Al7GaN8 [Cm, monoclinic], Au(Al), an ordered alloy, on the 2a site with 4 N neighbours at a mean 1.90 Å / DD-RSH-CAM / distance from the Au atom to its nearest neighbour, N (charge -1) 2.16 Å / displacement of the Au atom from the lattice site (charge -1) 0.03 Å / distance from the Au atom to its nearest neighbour, N (charge -2) 2.23 Å / displacement of the Au atom from the lattice site (charge -2) 0.19 Å
Al3YN4 [Cm, monoclinic], Au(i), an ordered alloy / HSE06 (remark: this charge state isn't settled) / distance from the Au atom to its nearest neighbour, N (charge +3) 2.02 Å / distance from the Au atom to its nearest neighbour, N (charge +1) 1.95 Å